Calculated properties

reaction SiH$_{3}$N(CH$_{3}$)$_{2}$* → SiH$_{2}$N(CH$_{3}$)$_{2}$* + H* on Si-terminated CoSi$_{2}$(111) precovered with 1.3 iPr-amd per nm², 1.49 nm² cell, iPr-amd: N,N'-diisopropylacetamidinate by RPBE//rev-vdW-DF2 (remark: it may split as it lands; the reactant is unbound in this method, so this means little) => activation barrier from the adsorbed reactant 0.45 eV
reaction Mo(cyclo[C(CH2)CHCHCHCHCH])(PhMe)* → Mo(PhMe)* + cyclo[C(CH2)CHCHCHCHCH]* on Mo(110) precovered with 9.1 O per nm², cell cross-section 1.75 nm^2 by optB88-vdW//rev-vdW-DF2 (remark: the same calculation in rev-vdW-DF2 missed its lab check on clean surfaces' barriers; the saddle has no imaginary mode on a rigid slab; the saddle is mainly another motion than the bond's breaking) => activation barrier from the adsorbed reactant 0.37 eV, reverse activation barrier from the separately adsorbed products 1.24 eV
the reaction Hf(HI)NI3* → HfNI3* + HI* on Hf/N-terminated HfN(100) by rev-vdW-DF2 (remark: this method missed its lab check; freeing the products takes more than this barrier; only an estimate, as no saddle converged; a reactant or product has no intact minimum) => activation barrier from the adsorbed reactant 0.28 eV
elementary step AlClF$_{2}$* + * → AlClF* + F* on NiAl(100) with Al termination by rev-vdW-DF2 (remark: this method missed its lab check) => activation barrier from the adsorbed reactant 0.43 eV, energy of the transition state relative to the gas-phase reactant -2.29 eV
the reaction CHC(O)CCHO* → CHCC(CH)O* + O* on Ir(100) by rev-vdW-DF2 (remark: this method missed its lab check; the barrier may be too low, as DFT didn't follow the whole path) => activation barrier from the adsorbed reactant 1.09 eV
the reaction Rh(cod)(Cp)* → Rh(cyclo[CCH2CH2CHCHCH2CH2CH])(Cp)* + H* on Rh(211) precovered with 7.9 O per nm², 1.78 nm² cell, cod: 1,5-cyclooctadiene by r2SCAN+rVV10//rev-vdW-DF2 (remark: the same calculation in rev-vdW-DF2 missed its lab check on clean surfaces' barriers; the surface itself rearranges; the layer rearranges into a higher form than its reference, and a lower one may exist; an adsorbate's ring lies on the surface, and has nearly left its metal; the barrier may be too high, as the path starts above the reactants' lowest state; the slab's lower magnetic state isn't used) => activation barrier from the adsorbed reactant 1.01 eV
tmm ligand loss from adsorbed Ru(tmm)(CO)$_{3}$, giving Ru(CO)$_{3}$* + tmm* on Ru(10-15) precovered with 11.8 H per nm², 1.69 nm² cell, tmm: trimethylenemethane by r2SCAN+rVV10//rev-vdW-DF2 (remark: the same calculation in rev-vdW-DF2 missed its lab check on clean surfaces' barriers; a ligand is bound by another atom than usual) => activation barrier from the adsorbed reactant 0.86 eV
SiBr$_{3}$I* → SiBr$_{3}$* + I* on the Mo/Si-terminated (110) surface of tetragonal MoSi$_{2}$ by r2SCAN+rVV10//rev-vdW-DF2 (remark: the same calculation in rev-vdW-DF2 missed its lab check; the barrier may be too low, as DFT didn't follow the whole path) => activation barrier from the adsorbed reactant 0.30 eV, energy of the transition state relative to the gas-phase reactant -2.29 eV
surface reaction SiH$_{2}$CH$_{3}$(a) → SiHCH$_{3}$(a) + H(a) on the Si termination of HfSi(210) (unit cell axes b < c < a) by optB88-vdW//rev-vdW-DF2 (remark: the same calculation in rev-vdW-DF2 missed its lab check) => activation barrier from the adsorbed reactant 0.30 eV
reaction SiH$_{2}$Cl$_{2}$* → SiH$_{2}$Cl* + Cl* on Ni/Si-terminated NiSi(111) precovered with 1.9 (EtCp) per nm², cell cross-section 1.54 nm^2 by r2SCAN+rVV10//rev-vdW-DF2 (remark: the same calculation in rev-vdW-DF2 missed its lab check on clean surfaces' barriers; an adsorbed state may be short-lived; only an estimate, as no saddle converged; the top lies below the separated reactants or products) => activation barrier from the adsorbed reactant -0.04 eV
the reaction SiHOCH(CH3)2* → CH3CH(CH3)O* + SiH* on Si/Ti-terminated C54-TiSi2(131) (axes a < b < c) by rev-vdW-DF2 (remark: this method missed its lab check) => activation barrier from the adsorbed reactant 0.09 eV
Al(CH$_{3}$CH(CH$_{2}$)CH$_{3}$)2Cl* decomposition to Al(CH$_{3}$CH(CH$_{2}$)CH$_{3}$)Cl* and CH$_{3}$CH(CH$_{2}$)CH$_{3}$* on the Al-terminated (10-11) surface of Ni$_{2}$Al$_{3}$ by RPBE//rev-vdW-DF2 => activation barrier from the adsorbed reactant 0.23 eV, energy of the transition state relative to the gas-phase reactant -0.25 eV